With r2SCAN+rVV10, we obtain for Ra2HgBi2 (I4/mmm, No. 139) an average volume per atom of 49 Å³ per atom.
With PBE0, we obtain for BiSbF6 (P1) an average volume per atom of 17 Å³ per atom.
With r2SCAN0, we obtain for scheelite-type CaZnF4 a calculated Eg^dir of 9.03 eV, a ρ of 4.02 g/cc and a signed distance to the hull of all other phases (positive above) of 15 meV/atom.
With HSE06, we obtain for beta-LiAsSe2 a net magnetic moment μ of 0.0 Bohr magnetons per atom.
With r²SCAN, we obtain for LuTiO3 (R32, No. 155) (spin polarisation off) a ρ of 7.51 g/cc and an atomisation energy per atom of 6.87 eV atom⁻¹.
Calculations on Y2MgGeO6 (P21/c) with r²SCAN yield a ρ of 5.63 g/cc, a signed distance to the hull of all other phases (positive above) of -5 meV/atom and an atomisation energy per atom of 6.23 eV atom⁻¹.
In the lab, FeCl2 (R-3m) shows a Curie-Weiss temperature of 20 K (magnetic susceptibility). Calculations on FeCl2 (P21/c, No. 14) (transition: Néel) with r2SCAN linear response yield a linear-response Curie–Weiss temperature ΘCW of 94 K.
Calculations on BaHg2Sb2 (Pnma, No. 62) with r²SCAN yield a ΔEf of -0.5 eV atom⁻¹.
Calculations on Y4ScNi2Bi (I4/mcm, No. 140) with GGA-PBE yield a ΔEf of -0.5 eV atom⁻¹.
With GGA-PBE, we obtain for TlY2F7 (P21/m) a ρ of 5.77 g/cc, a signed distance to the hull of all other phases (positive above) of 39 meV/atom and an atomisation energy per atom of 5.48 eV atom⁻¹.
Calculations on LaInBr4 (Pmc21, No. 26) with optB86b-vdW yield an average volume per atom of 31 Å³ per atom.
With r²SCAN, we obtain for Ta2WOs (Fm-3m, No. 225) a modulus of rigidity (G) of 144 GPa and a Young's modulus (Y) of 370 GPa.
With r²SCAN, we obtain for CaThF6 (Cmme, No. 67) a ΔEf of -4.3 eV atom⁻¹.
Calculations on HfRh2B2 (Cc, No. 9) with r²SCAN yield a bulk modulus of 247 GPa.
Calculations on CuMnSe2 (I-42d) with r2SCAN+rVV10 yield a ρ of 5.25 g/cc, a signed distance to the hull of all other phases (positive above) of 49 meV/atom, an atomisation energy per atom of 3.78 eV atom⁻¹ and a Fermi-level density of states of 0.43 per eV per atom.
With r²SCAN, we obtain for Th2CoSi3 (P6/mmm, No. 191) a bulk modulus of 131 GPa.
With r²SCAN, we obtain for YUAs2 (R-3m, No. 166) a ΔEf of -1.5 eV atom⁻¹.
With r2SCAN+rVV10, we obtain for NaLaFe4P4 (P4/mmm) a maximum local magnetic moment of 2.21 Bohr magnetons, a saturation magnetisation μ_0M_s of 0.00 T, a spin polarization ratio at the Fermi energy (absolute value) of 0.0 % and an energy gain of the FM state over the most stable alternative spin configuration of -82 meV per magnetic atom.
With r²SCAN, we obtain for V5O4(PO4)2 (P-1, No. 2) an average volume per atom of 11 Å³ per atom.
Calculations on LaAc3Fe4O12 (Im-3, No. 204) with r2SCAN+U yield an average volume per atom of 13 Å³ per atom.
With r²SCAN, we obtain for SnIF (P4/nmm, No. 129) an average volume per atom of 27 Å³ per atom.
With r2SCAN+U, we obtain for Sr2Mn(PO4)(P2O7) (P21/c) (remark: the magnetic order is undecided) a net magnetic moment μ of 0.2 Bohr magnetons per atom.
With HSE06, we obtain for SrSb2O6 (P63/mcm, No. 193) a calculated Eg^dir of 5.09 eV.
With r²SCAN, we obtain for Pb3V2O8 (R-3m, No. 166) a calculated band gap of 3.4 eV.